Simulation summary

* Au₄Pd₃Pt₅ [P1̄], (0 0 1) face: DFT-r2SCAN (remark: on (001), next to Au) DFT-r2SCAN reaction barrier for O₂ dissociation starting from the free molecule and clean surface 1.33 eV, r²SCAN transition state energy for dissociative chemisorption of O₂ 1.33 eV, E_FS(O₂ dissociation, adjacent fragments, r²SCAN) 0.92 eV
* CsNO3 [Pnma]: r2SCAN+rVV10 energy relative to competing phases -149 meV atom⁻¹